Calculated properties

RPBE run on asymmetric Σ17 GB (1 -5 5)∥(-7 -1 1) in bcc Mo, θ = 61.9°, with C on an interstitial site, site ranked 1 of 64 from the most stable by a learned potential, 0.71 solute atoms per nm² (remark: not checked against measurements) finished: segregation energy E_seg, referenced to the lowest-energy site in bulk Mo (negative means segregation is favorable) = -2.09 eV